DFT results

crystal  system  method  remark  IR intensity per cell with the field normal to the surface [km/mol]
SiO₂(101) (α-cristobalite, 4.9 single silanols/nm²)  band of the skeletal bend at C bonded to O and Ru (mixed with the skeletal bend at Ru bonded to seven C and O; the 3rd highest in wavenumber of 3 such; one mode per cell) at the reacting site after the step O-H* + RuCpEt(CO)2 → O-Ru(C5H5)(CO)2* + C2H6, 1.6 nm² supercell  r2SCAN+rVV10  not checked against measurements; the product may have lower forms  7.7
otherwise H-covered Si(110)  band of the Si-H stretch of SiH bonded to three Si (2 modes per cell) beside the reacting site before the step SiH2Cl2(g) → SiHCl2* + H* (at two bonded surface atoms (bare Si and bare Si)), 1.3 nm² cell  r2SCAN+rVV10  not checked against measurements  20